First-principles data

amorphous B50Si36Al8Ca6 oxide was studied in r²SCAN+rVV10 (remark: a learned potential made the glass), where its isochoric specific heat capacity from harmonic phonons at 100 K equals 0.301 J/g·K, its isochoric specific heat capacity from harmonic phonons at 150 K equals 0.453 J/g·K, its isochoric specific heat capacity from harmonic phonons at 200 K equals 0.584 J/g·K, its isochoric specific heat capacity from harmonic phonons at 250 K equals 0.699 J/g·K, its isochoric specific heat capacity from harmonic phonons at 300 K equals 0.797 J/g·K and its isochoric specific heat capacity from harmonic phonons at 400 K equals 0.954 J/g·K.
Within r²SCAN+rVV10, non-crystalline SiAlOxNy (Si:Al = 85:15, O:N = 48:52) (remark: a learned potential made the glass) is found to have an isochoric specific heat capacity from harmonic phonons at 100 K of 0.198 J/g·K, an isochoric specific heat capacity from harmonic phonons at 150 K of 0.354 J/g·K, an isochoric specific heat capacity from harmonic phonons at 200 K of 0.494 J/g·K, an isochoric specific heat capacity from harmonic phonons at 250 K of 0.614 J/g·K, an isochoric specific heat capacity from harmonic phonons at 300 K of 0.716 J/g·K and an isochoric specific heat capacity from harmonic phonons at 400 K of 0.868 J/g·K.
Within r²SCAN+rVV10, non-crystalline In0.16Ge0.46Se0.38 (remark: a learned potential made the glass) is found to have an isochoric specific heat capacity from harmonic phonons at 100 K of 0.215 J/g·K, an isochoric specific heat capacity from harmonic phonons at 150 K of 0.256 J/g·K, an isochoric specific heat capacity from harmonic phonons at 200 K of 0.275 J/g·K, an isochoric specific heat capacity from harmonic phonons at 250 K of 0.285 J/g·K, an isochoric specific heat capacity from harmonic phonons at 300 K of 0.291 J/g·K and an isochoric specific heat capacity from harmonic phonons at 400 K of 0.297 J/g·K.
Within r²SCAN+rVV10, non-crystalline SiYOxNy (Si:Y = 61:39, O:N = 71:29) (remark: a learned potential made the glass) is found to have an isochoric specific heat capacity from harmonic phonons at 100 K of 0.204 J/g·K, an isochoric specific heat capacity from harmonic phonons at 150 K of 0.319 J/g·K, an isochoric specific heat capacity from harmonic phonons at 200 K of 0.414 J/g·K, an isochoric specific heat capacity from harmonic phonons at 250 K of 0.490 J/g·K, an isochoric specific heat capacity from harmonic phonons at 300 K of 0.552 J/g·K and an isochoric specific heat capacity from harmonic phonons at 400 K of 0.641 J/g·K.
Within r²SCAN+rVV10, amorphous N52Si48 at 2.539 g/cm³ (remark: a learned potential made the glass) is found to have an isochoric specific heat capacity from harmonic phonons at 100 K of 0.181 J/g·K, an isochoric specific heat capacity from harmonic phonons at 150 K of 0.339 J/g·K, an isochoric specific heat capacity from harmonic phonons at 200 K of 0.484 J/g·K, an isochoric specific heat capacity from harmonic phonons at 250 K of 0.609 J/g·K, an isochoric specific heat capacity from harmonic phonons at 300 K of 0.712 J/g·K and an isochoric specific heat capacity from harmonic phonons at 400 K of 0.862 J/g·K.
Within r²SCAN, amorphous Ta50Y50 (remark: a learned potential made the glass) is found to have an isochoric specific heat capacity from harmonic phonons at 100 K of 0.148 J/g·K, an isochoric specific heat capacity from harmonic phonons at 150 K of 0.167 J/g·K, an isochoric specific heat capacity from harmonic phonons at 200 K of 0.174 J/g·K, an isochoric specific heat capacity from harmonic phonons at 250 K of 0.178 J/g·K, an isochoric specific heat capacity from harmonic phonons at 300 K of 0.180 J/g·K and an isochoric specific heat capacity from harmonic phonons at 400 K of 0.182 J/g·K.
non-crystalline Hf0.78Mg0.22O1.78 was studied in r²SCAN+rVV10 (remark: a learned potential made the glass), where its isochoric specific heat capacity from harmonic phonons at 100 K equals 0.123 J/g·K, its isochoric specific heat capacity from harmonic phonons at 150 K equals 0.187 J/g·K, its isochoric specific heat capacity from harmonic phonons at 200 K equals 0.238 J/g·K, its isochoric specific heat capacity from harmonic phonons at 250 K equals 0.276 J/g·K, its isochoric specific heat capacity from harmonic phonons at 300 K equals 0.304 J/g·K and its isochoric specific heat capacity from harmonic phonons at 400 K equals 0.339 J/g·K.
non-crystalline Si0.58La0.3Ca0.12O1.73 was studied in r²SCAN+rVV10 (remark: a learned potential made the glass), where its isochoric specific heat capacity from harmonic phonons at 100 K equals 0.218 J/g·K, its isochoric specific heat capacity from harmonic phonons at 150 K equals 0.321 J/g·K, its isochoric specific heat capacity from harmonic phonons at 200 K equals 0.400 J/g·K, its isochoric specific heat capacity from harmonic phonons at 250 K equals 0.462 J/g·K, its isochoric specific heat capacity from harmonic phonons at 300 K equals 0.512 J/g·K and its isochoric specific heat capacity from harmonic phonons at 400 K equals 0.584 J/g·K.